Calculated properties

DFT-PBEsol run on Cs₄ZnSb₂ (space group R-3m, rhombohedral) (remark: doubtful) finished: direction-averaged optical dielectric constant = 5.413, directionally averaged long-wavelength refractive index = 2.327
DFT-PBEsol run on In₃YSb₂S₆ (space group Cm, monoclinic) (remark: doubtful) finished: direction-averaged optical dielectric constant = 15.25, directionally averaged long-wavelength refractive index = 3.905
PBEsol+D3(BJ) run on NaH₂N (space group Pmmn, orthorhombic) finished: direction-averaged optical dielectric constant = 2.978, directionally averaged long-wavelength refractive index = 1.726
DFT-PBEsol run on Al₃InSnO₈ (space group Cm, monoclinic) finished: direction-averaged optical dielectric constant = 3.522, directionally averaged long-wavelength refractive index = 1.877
HLE16 run on tetragonal KNbO₃, +2% [001] uniaxial strain, lateral dimensions fixed finished: direction-averaged optical dielectric constant = 5.268, directionally averaged long-wavelength refractive index = 2.295, double refraction (n_e − n_o) = -0.431; vs measured: unstrained KNbO3 (Amm2): electronic permittivity = 4.5 (single crystal, at 1060 nm, square of refractive index at 1.06 um), refractive index = 2.3; unstrained KNbO3 (orthorhombic, Amm2): size of the birefringence = 0.1323 (single crystal, at 1064 nm)
DFT (r2SCAN) run on Ca2Al3GaTe8 (space group Pm) finished: direction-averaged optical dielectric constant = 7.296, directionally averaged long-wavelength refractive index = 2.701
DFT (LDA) run on CsLuO₂ (space group P6₃/mmc, hexagonal) finished: direction-averaged optical dielectric constant = 4.326, directionally averaged long-wavelength refractive index = 2.080, double refraction (n_e − n_o) = -0.049
DFT (r2SCAN) run on BiTeF (space group P6₃mc, hexagonal), +2% biaxial strain parallel to (0001), zero out-of-plane strain finished: direction-averaged optical dielectric constant = 7.945, directionally averaged long-wavelength refractive index = 2.819